Computed values

Crystal, Space group, Case, Theory, Remark, Result
trigonal Ca₃PdGa₃Ge₂, "P31m, No. 157", "Pd_{Ge}× center, supercell of 54 atoms", optB88-vdW, -, "near-Fermi-level density of states (DOS, window half-width ≈ 0.4 eV) 0.358 states/eV per atom"
tetragonal MgPd₂Ga, "P4/mmm, No. 123", "V_{Ga}× center, 32-atom supercell, elemental reference states", DFT (PBEsol), -, energy of formation 2.01 eV
hexagonal CoAl₃, "P6₃/mmc, No. 194", -, PBEsol+DMFT, -, maximum long-time d-shell magnetic moment in the paramagnetic phase 0.038 μB; largest instantaneous d-shell magnetic moment 1.310 μB; quasiparticle mass enhancement 1/Z 1.114
monoclinic MgV₂P₂O₁₀, "C2/m, No. 12", -, HSEsol, doubtful, calculated widest DOS gap near the Fermi level EF 3.551 eV
monoclinic Ca₄Ti₄O₁₁, "Pm, No. 6", "V_{Ti}× center (5-fold site), 38-atom supercell, elemental reference states", SOGGA11, doubtful: it includes the strain energy of another functional's geometry, energy of formation 2.48 eV
stannite-type Cu₂CdSnTe₄, -, "Ag_{Cu} center, 1 of 8 replaced", r2SCAN meta-GGA, -, calculated widest DOS gap near the Fermi level EF 0.469 eV; calculated HOMO-LUMO energy gap ΔEHL 0.145 eV
hexagonal KCuS, "P6₃/mmc, No. 194", -, TM, -, calculated widest DOS gap near the Fermi level EF 0.509 eV; calculated HOMO-LUMO energy gap ΔEHL 0.509 eV
Ni2AgCuIn2, P3m1, "(11-20) surface, 6.5 Å film", r2SCAN meta-GGA, -, "near-Fermi-level density of states (DOS, window half-width ≈ 0.2 eV) 0.578 states/eV per atom"
tetragonal MgBeSi₂As₄, "I4̄, No. 82", -, r2SCAN meta-GGA, -, formation energy -0.32 eV atom⁻¹
AgHg2InS4, Cm, "(010) surface, 4.1 Å film", DFT (PBEsol), -, conduction band minimum below the vacuum level 4.06 eV
Au3ZnSn3, R-3, -, r2SCAN+SOC, -, formation energy -0.05 eV atom⁻¹
trigonal PbCd₂STe₂, "P3m1, No. 156", "V_{S}× center, 24-atom supercell, elemental reference states", HSE06 hybrid DFT, doubtful: it includes the strain energy of another functional's geometry, energy of formation 1.99 eV